First-principles data

Compound & System & Method & Average S 2p3/2 binding energy (core-hole method) [eV] & Range of S 2p3/2 core-level binding energies across sites [eV] \\
\hline
niningerite (MgS) & element: S & r2SCAN, with a core hole & 160.28 & 0.00 \\